Calculated properties

With rev-vdW-DF2, we obtain for the band of the O-H stretch of hydrogen-bonded OH bonded to Hf and Si (the lower in wavenumber of 2 such; one mode per cell) at the reacting site after the step O-H* + Hf(NMe2)4 → O-Hf(NMe2)3* + HNMe2 on 4H-SiC(0001), with one OH on each top Si atom (1.0 nm² cell) (remark: an idealized termination; the product may have lower forms) a harmonic wavenumber of 3227 cm-1.
Calculations on Ir on Si's site at the perfect 60° dislocation in Si [Fd-3m] (Burgers vector 1/2⟨110⟩, line along ⟨110⟩, glide plane (111), core structure: glide set, with a 5/7 ring and its core atoms paired along the line, one defect per 15.4 Å of line) with DFT-r2SCAN (remark: this method missed its lab check; the clean dislocation would itself be charged) yield a binding energy to the dislocation (positive if they attract, Fermi level at mid-gap, charge -1 at the core and +1 in the bulk) of 0.97 eV.
With r2SCAN ΔSCF on HSE06 geometries, we obtain for a Si atom (bonded to 4 O at 1.58 to 1.69 Å; 2.6 Å from the defect's centre; 0.9 Å into the amorphous SiO2 from the interface) at an O vacancy (charge +2; 0.4 Å into the orthorhombic Hf0.5Zr0.5O2 from the interface) in a stack of orthorhombic-phase (100) Hf₀.₅Zr₀.₅O₂ on top of a-SiO₂ (remark: atoms' shifts narrowly missed their lab check; one small model of the interface; the alloy is an ordered stand-in; the frozen core made Si's shifts 12% too large in test molecules) a core-level Si 2p binding-energy shift (relative to the same atom without the defect) of 0.79 eV.
With HSE06 on r2SCAN geometries, we obtain for an O atom (bonded to 2 Ga and 2 Zn; 2.87 Å from the defect) at an O vacancy (charge +2; the missing O was bonded to 3 Ga; nearest metals Ga at 2.3 Å, Ga at 2.4 Å, Ga at 2.7 Å, Zn at 2.9 Å and Ga at 3.1 Å) in a-GaZnO (Ga:Zn = 2:1) (remark: such values missed their lab check; a learned potential made the glass; includes a lasting rearrangement of the glass) a quadrupole coupling C_Q of ¹⁷O of 2.88 MHz.
Calculations on Ta replacing Ti (Ta_Ti) in rutile (TiO₂) (charge 0, spin 1/2, about C2v symmetry, nucleus: Ti with 6 O at 1.93 to 2.00 Å, 3.56 Å from the atom with the most spin, mean of 2 alike) with r2SCAN on HSE06 geometries (remark: the defect's images may have set the spin's place) yield a net spin on the atom (in its Voronoi cell) of 0.025 electrons.
Calculations on Al(dmap)Cl2 adsorbed on Al-terminated Ni2Al3(10-11) (dmap: 1-dimethylamino-2-propoxide) with rev-vdW-DF2 yield a shortest bond from adsorbate Al to surface Al of 2.65 Å, a shortest bond from adsorbate O to surface Al of 1.89 Å, a shortest bond from adsorbate Cl to surface Al of 2.33 Å, a longest C-C bond length within the adsorbate of 1.53 Å, a Al-O bond length within the adsorbate of 1.91 Å and a C-O bond length within the adsorbate of 1.45 Å.
Calculations on Ge replacing Zn (Ge_Zn) in zinc-blende ZnS with G0W0@r2SCAN + r2SCAN relaxation energies (remark: a charge may not be stable; the host's gap may be too narrow; not converged with the cell's size; not checked against measurements) yield a transition level above valence band (+2/+1) of 1.77 eV and a transition level above valence band (+1/0) of 1.91 eV.
Calculations on S on N's site next to interstitial H in wurtzite GaN [P63mc] (in its lowest form at each charge) with DFT-HSE06 (remark: the pair may not be bound; not checked against measurements) yield a relaxation volume (charge +2, Fermi level at the valence band top) of 17.4 Å³, a relaxation volume (charge +2, Fermi level at the conduction band bottom) of 29.6 Å³, a slope of the formation energy with tensile biaxial strain in the (001) plane (charge +2, Fermi level at the valence band top) of -351 meV/%, a slope of the formation energy with tensile strain under uniaxial stress along [100] (charge +2, Fermi level at the valence band top, minimum over orientations) of -151 meV/% and a slope of the formation energy with tensile strain under uniaxial stress along [100] (charge +2, Fermi level at the valence band top, maximum over orientations) of -101 meV/%.
With PBE0-D3(BJ) on r2SCAN+rVV10 geometries, we obtain for the reaction Si-H + CH3OH → Si-OCH3 + H2 of one molecule with one Si-H bond in hydrogenated amorphous silicon carbide (a-SiC:H, 42 at.% H, Si₄₀C₄₄H₆₀ cell) (one 1.48 Å bond chosen as representative, whose attacked Si has 1 H, 1 C and 2 Si neighbours and whose leaving H has 1 Si) (remark: the same calculation in r2SCAN+rVV10 missed its lab check on reaction energies; the glass is a bond-switching model) a reaction energy (from the free gas and the empty glass, with the by-product removed to the gas, negative if favourable) of 0.32 eV.
With PBE0-D3(BJ)/SMD//B3LYP-D4, we obtain for the aqueous cleavage of the In-O bond of In(OH)2(H2O)-OIn(OH)2(H2O) (a cluster model of In2O3) by H2PO4⁻ (3 further explicit waters, etchant at 1 mol/L, an alternative to the lowest path found, a path on which the metal first binds the new group) (remark: this method missed its lab check; the metal has fewer neighbors than in many solids, so may react far more easily than its film; the metal may hold too few waters; ωB97M-V's barriers on metals are below measured ones; forms with a further bridge, which can be much lower, were left out) a Gibbs energy barrier at 25 °C (largest rise from the reactants or any minimum reached first) of 53.0 kJ/mol.
Calculations on an N atom (in C4H12NSi; bonded to 2 C and Si, and to Hf of the surface) of the adsorbed product of the step O-H* + SiH2(NEt2)2 → O-SiH2(NEt2)* + HNEt2 on hydroxylated monoclinic HfO2(-111), with 2.3 terminal OH, 2.3 bridging OH and 2.3 H2O per nm² (coverage 0.76 per nm²) with PBEsol ΔSCF on r2SCAN+rVV10 geometries (remark: not checked against measurements; the product may have lower forms) yield a core-level N 1s binding-energy shift (relative to N bonded to 2 C and Si in gaseous SiH2(NEt2)2) of -0.07 eV.
With rev-vdW-DF2, we obtain for S-substitutional Si in freestanding ML GaS (remark: such values missed their lab check) a transition level above valence band (+2/+1) of -0.76 eV, a transition level below conduction band (+2/+1) of 3.19 eV, a transition level relative to the vacuum level (+2/+1) of -7.20 eV, a transition level above valence band (+1/0) of -0.08 eV, a transition level below conduction band (+1/0) of 2.51 eV and a transition level relative to the vacuum level (+1/0) of -6.52 eV.
Calculations on CH₃CH₂OH* → CH₃CH₂O* + H* on Ir(111) with 2.5 Me-amd per nm² (1.61 nm² cell, Me-amd: N,N'-dimethylacetamidinate) with harmonic transition-state theory on RPBE//rev-vdW-DF2 (remark: any barrier to entering the layer is left out) yield a log10 of the reaction probability per collision from the gas (300 °C, if the layer doesn't block it) of -11.7.
With PBEsol ΔSCF on HSE06 geometries, we obtain for a Si atom (bonded to 4 O at 1.60 to 1.63 Å; 3.7 Å from the defect's centre; 1.7 Å into the amorphous SiO2 from the interface) at interstitial H (charge 0; spin moment 1 μB; 2.0 Å into the amorphous SiO2 from the interface) in a stack of SiO₂/Si(111) stack (remark: atoms' shifts narrowly missed their lab check; one small model of the interface; a bond of the stack has broken; the frozen core made Si's shifts 12% too large in test molecules; includes this model's interface dipole) an initial-state part of the Si 2p shift (relative to the mean line inside the Si without the defect) of 1.21 eV and a final-state (screening) part of the Si 2p shift (relative to the mean line inside the Si without the defect) of 1.85 eV.
With HSE06-D3(BJ)//r2SCAN+rVV10, we obtain for the reaction SiH2Cl* → SiHCl* + H* (decomposition of an adsorbed fragment; the group's H moves to a surface Si atom that is three or more bonds from its site, and its Si atom bonds to a surface Ge atom that is two bonds from its site) at the two atoms of one dimer (Si-SiH2Cl and Si-Cl) on otherwise clean Si(001)-2×1, with one Ge atom in the nearest like top site that isn't bonded to the site (2.36 nm² cell) (remark: r2SCAN+rVV10 missed its lab check on barriers; a bare dimer is flat rather than buckled in some state; a spin crossing wasn't calculated; a structure isn't fully relaxed; the reference surface relaxed to a lower form) an activation barrier of 1.13 eV.
With B2GP-PLYP-D3(BJ)//ωB97X-D3(BJ), we obtain for gaseous Co(allyl)(CO)2 (name: (allyl)dicarbonylcobalt) (remark: not checked against measurements; the double hybrid and the other functionals disagree; spin-contaminated; this method's vertical and adiabatic electronic energies are in an impossible order, so at least one is poor) an adiabatic electron affinity of -0.60 eV.
With PBEsol ΔSCF on r2SCAN geometries, we obtain for Be on Al's site next to a vacancy of N in wurtzite AlN [P63mc] (charge 0, atom: Be with 3 N at 1.71 Å, part of the defect) (remark: such values missed their lab check, which had only other elements) a core-level Be 1s binding-energy shift (relative to Be on Al's site at charge -1) of 0.66 eV.
With r2SCAN ΔSCF, we obtain for a Zn atom (neighbours O at 1.90, 1.94, 1.99 and 2.04 Å; nearest metal Zn at 3.08 Å; 2.09 Å from the defect) at an O vacancy (charge +2; the missing O was bonded to 3 In and 1 Zn; nearest metals Zn at 2.1 Å, In at 2.5 Å, In at 2.6 Å, In at 2.8 Å and Zn at 3.1 Å) in amorphous InGaZnO_x (In/Ga/Zn molar ratio 5/1/3) (remark: not checked against measurements; a learned potential made the glass; includes a lasting rearrangement of the glass; without the cell's charged background, about 0.2 eV higher per unit of positive charge) a core-level Zn 2p binding-energy shift (relative to its element's mean in the defect-free film) of -0.60 eV.
With r2SCAN+rVV10, we obtain for a surface O atom (bonded to 3 Zn, and to Ti of the adsorbate; level with the adsorbate-free surface's top heavy atom; one of 2 alike) beside the adsorbed product of the step Ti(OiPr)4 → Ti(OiPr)3* + OiPr* on bare w-ZnO(10-10) (coverage = 0.75/nm2) (remark: the product may have lower forms) a shortest bond length O-Zn of 2.01 Å, a longest bond length O-Zn of 2.09 Å and a bond length O-Ti (to the adsorbate) of 1.96 Å.
Calculations on N on O's site in alpha-Al2O3 [R-3c] (net spin 1 μB at charge +4 and 0 μB at charge +3) with DFT-r2SCAN (remark: it has rearranged away from the named sites; the same atoms are lower as another defect; an unsure charge correction; one charge would lose its carrier to a band; such barriers missed their lab check, and real ones can be far lower) yield a classical capture barrier from the configuration-coordinate curves (hole capture at charge +3) of 0.76 eV.
With r2SCAN+rVV10, we obtain for the etch step (*Ge)GeHF2 + HF(g) + H2O(g) → *GeH + GeHF3(g) + H2O(g) (HF breaking the last Ge-Ge back bond, with H2O as the proton's relay) on Ge(111), with one H on each top Ge atom (1.25 nm² cell) (remark: its k-points omit Γ, so the gap may be too wide) a highest occupied level of the slab (before the step, relative to vacuum) of -5.08 eV, a lowest unoccupied level of the slab (before the step, relative to vacuum) of -3.60 eV and a highest occupied level of the slab (after the step, with any gaseous product gone, relative to vacuum) of -4.69 eV.
With r2SCAN+rVV10, we obtain for the band of the skeletal bend at CH bonded to two C and Ru (mixed with the antisymmetric Ru-C stretch of CH bonded to two C and Ru; the lower in wavenumber of 2 such; 2 modes per cell) at the reacting site before the step O-Ru(C5H5)* + H2O + H2O → O-Ru(OH)* + CpH + H2O (earlier: RuCp2 binds at O-H and loses Cp as CpH) on α-cristobalite SiO₂(101) surface with 4.9 single silanol groups per nm² (cell area 1.6 nm²) (remark: not checked against measurements) an infrared intensity (per cell, field normal to the surface) of 1.7 km/mol.
With r2SCAN-D4 on a saddle from the learned potential OrbMol-v2, we obtain for the gas-phase reaction Ru(C2H5)Cp(CO)2 + SiH3NHSiH3 → Ru(N(SiH3)2)Cp(CO)2 + C2H6 (second reactant: a molecular model of an imide bridge; surface modeled: silicon nitride) (remark: not checked against measurements; DFT didn't confirm this saddle) a transition-state electronic energy relative to the separated reactants (singlet path, step 2 of 2) of 194.9 kJ/mol.
With a collision-limit estimate on CCSD(T)//PBE0-D3(BJ) with Lindemann falloff, we obtain for the gas-phase reaction WH2Cp2 → WH2Cp + Cp (remark: not checked against measurements; a ground state's spin is unsure; the products need a change of spin) a log10 of an upper bound on the rate constant in s⁻¹ (300 °C, in 100 Pa of N2) of -26.8.
With RPBE on rescaled r2SCAN geometries, we obtain for a free-standing 0.85 nm thick (100) film of Mo₂N [I4₁/amd] (4-layer slab) a density of states at the Fermi level of 0.562 states/(eV atom).
Calculations on the cleavage of the Mo–O bond by aqueous F⁻ in the MoO₂(OH)-OMoO₂OH cluster model of MoO₃ (6 extra explicit H2O, [etchant] = 1 M, incoming ligand coordinates to the metal first) with LC-ωPBE-D3(BJ)/SMD//B3LYP-D4 (remark: this method missed its lab check; no saddle was found, so a constrained structure stands in for it; includes the metal's uptake of water; the metal may hold too few waters; forms with a further bridge, which can be much lower, were left out) yield a Gibbs energy of the second transition state relative to the separated reactants (Mo-O breaks, 25 °C) of -26.7 kJ/mol.
With PBE0-D3(BJ)/SMD//B3LYP-D4, we obtain for HF₂⁻ attack on an YCl₂(H₂O)-OY(OH)₂(H₂O) cluster representing Y₂O₃ with Y–O bond rupture in aqueous medium (3 extra explicit H2O, [etchant] = 1 M, incoming ligand coordinates to the metal first) (remark: this method missed its lab check; includes the metal's uptake of water; the metal may hold too few waters; forms with a further bridge, which can be much lower, were left out) a Gibbs energy of the second transition state relative to the separated reactants (Y-F forms, 25 °C) of -94.2 kJ/mol.
With PBE0-D3(BJ)/SMD//B3LYP-D4, we obtain for the splitting of the silicon model compound SiH(SiH₃)₂-SiH₃ at the Si-Si bond by the HF₂⁻ anion in water (cluster-continuum, 1 added explicit waters, etchant at 1 M, addition–elimination via an adduct) (remark: this method missed its lab check; the change with temperature is unreliable; rough, as its top isn't a saddle; with so few waters the barrier may be far off) a log10 of the Eyring rate per bond in s⁻¹ (80 °C, 1 mol/L of etchant) of -7.2.
With DFT-r2SCAN, we obtain for a Ga atom (with a share of the trapped electrons; neighbours O at 1.83, 1.90 and 1.91 Å; nearest metal Ga at 2.43 Å; 1.72 Å from the defect) at an O vacancy (charge 0; the missing O was bonded to 2 Ga and 1 Zn; nearest metals Ga at 1.2 Å, Ga at 1.7 Å, Zn at 2.7 Å, Ga at 3.1 Å and Zn at 3.3 Å) in a-GaZnO (Ga:Zn = 1:1) (remark: a learned potential made the glass) a gain of s electrons in the atom's sphere (relative to the same atom without the defect) of 0.07.
Calculations on an O atom (bonded to 4 Zn; 3.00 Å from the defect) at an O vacancy with one H 3.0 Å away (charge -1; as H on metal; the missing O was bonded to 1 In and 2 Zn; the metals nearest to the vacant site are In at 1.5 Å, Zn at 1.7 Å, Zn at 2.6 Å, Ga at 3.1 Å and Zn at 3.1 Å) in amorphous In-Ga-Zn oxide (In:Ga:Zn = 1:1:4) with HSE06 on r2SCAN geometries (remark: such values missed their lab check; a learned potential made the glass; metals trap two of the electrons, and in HSE06 such forms are almost never as stable as charge +1) yield a quadrupole coupling C_Q of ¹⁷O of -1.97 MHz.
Calculations on an O-vacancy–2H complex near the interface of an Al₂SiO₅ overlayer on GaN(0001) (0.8 Å inside the a-Al₂SiO₅ layer, measured from interface 1 with the Ga-face (0001) of GaN) with DFT-HSE06 (remark: one site in one model; the passivant doesn't stay bonded at the defect; its depth differs with its charge) yield a net spin moment (charge state +4) of 0.00 μB.
With r2SCAN with semicore states, we obtain for an O atom (bonded to 2 In and 1 Ga at 1.86 to 2.19 Å) in amorphous InGaZnO_x (In/Ga/Zn molar ratio 3/1/1) (defect-free, melt-quenched sample 6) (remark: such values missed their lab check; a learned potential made the glass) a quadrupole coupling C_Q of ¹⁷O of 5.16 MHz.